Computed values

When monoclinic TeBr3 (space group Cm) (at 1 GPa) is calculated with rVV10, the volume is 32.1 Å³ per atom.
When B19 NbPt is calculated with OFR2, the volume is 16.0 Å³ per atom.